Computed values

Task: estimate the HSE06 result for the (100) face of orthorhombic HfSnGe2O8 [#65] (9.7 Å slab).
Answer: mean nearest-neighbor separation 1.891 angstrom, slab thickness between the outermost nuclei 9.117 angstrom and separation of the closest pair of atoms 1.784 angstrom